Simulation summary

Calculations on a Ga atom (bonded to 4 O; 3.71 Å from the defect) at an O vacancy holding one H (charge +1; as H on metal; the missing O was bonded to 1 In, 1 Ga and 1 Zn; nearest metals Zn at 1.9 Å, Ga at 2.0 Å, In at 2.2 Å, Ga at 2.6 Å and Ga at 2.9 Å) in amorphous-phase InGaZnO4 with LAK on r2SCAN geometries (remark: such values missed their lab check; a learned potential made the glass) yield a ⁷¹Ga quadrupole coupling C_Q (eQV_zz/h) of 12.0 MHz.

Calculations on a Ga atom (neighbours O at 1.86, 1.87, 1.95 and 2.17 Å; H at 1.57 Å; nearest metal Ga at 2.85 Å; 1.58 Å from the defect) at interstitial H (charge -1; as H on metal; nearest metals Ga at 1.6 Å, Ga at 2.8 Å, Ga at 2.9 Å, Ga at 3.0 Å and Ga at 3.2 Å) in amorphous-phase Ga2O3 with HSE06 on r2SCAN geometries (remark: such values missed their lab check; a learned potential made the glass; usually not the lowest form at this charge) yield a ⁷¹Ga quadrupole coupling C_Q (eQV_zz/h) of -21.2 MHz and a ηQ of 0.83.